Computed values

crystal	theory	V/N [Å³/atom]
L10 TiGa	PBE	15.8